Task: estimate the DFT-PBEsol result for Mg4Se3Te [P3m1].
Answer: CBM effective mass 0.19 m₀

Task: estimate the r²SCAN+D3(BJ) result for tungsten triselenide (WSe3) [P4/ncc].
Answer: CBM effective mass 0.36 m₀

Q: What does MS2 give for Ni3AgCu2Bi2 intermetallic [Pmm2] (under uniaxial strain of -2.4% in the [010] direction)?
A: The N(E) within ~0.2 eV of E_F is 0.626 states/eV per atom.

Q: What does B3LYP give for GaN [P63/mmc] (on the lattice of AlN)?
A: The calculated E_g is 3.60 eV.
When unstrained GaN (wurtzite, P63mc) is measured, the band gap is 3.42 eV (300 K).

Q: What does PET-OMAD-S (machine-learned potential) give for GaBPSb [Pmm2] (remark: doubtful: it relaxed to a cell whose proportions differ from the given one's by over 8%)?
A: The softest optical mode frequency at q = 0 (negative if unstable) is 103.5 cm^-1.

Task: estimate the DFT-PBEsol result for TaZn2 intermetallic [Fd-3m] (remark: without LO-TO splitting).
Answer: highest-frequency Γ mode without LO–TO splitting 346 cm^-1

Task: estimate the DFT-PBE result for TmNiSn intermetallic [Pnma].
Answer: atomic volume 19.8 Å³ per atom

Q: What does GFN1-xTB (tight binding) give for Bi2TeSe [P3m1] ((0001) plane strained biaxially by +2.25%, remaining dimensions unchanged)?
A: The strain energy is 12.67 meV per atom and the avg. in-plane stress (+ = tension) is 2.847 GPa.

Q: What does DFT-PBEsol give for PbSiSb2 [R3m] (using the PbSiBi2 cell parameters)?
A: The average nearest-neighbor distance ⟨d_NN⟩ is 2.765 angstrom and the average distance from the Sb site to its 4 nearest neighbors is 2.884 angstrom.

Q: What does DFT-PBE give for ZrTaSi2 [Amm2]?
A: The mass density is 8.052 g/cm^3, the average nearest-neighbor distance ⟨d_NN⟩ is 2.647 angstrom, the cell length a is 7.634 angstrom, the lattice parameter b is 3.733 angstrom, the c lattice constant is 4.752 angstrom and the average distance from the Zr site to its 12 nearest neighbors is 2.946 angstrom.

Q: What does DFT-PBE give for Cd2SiGeO6 [R3] (remark: doubtful)?
A: The m_h* (harmonic average over directions) is 2.381 m₀.

Q: What does PET-OMat-S (machine-learned potential) give for HfZrNbN3 (hafnium zirconium niobium nitride) [P3m1]?
A: The ΔE_f is -1.54 eV per atom.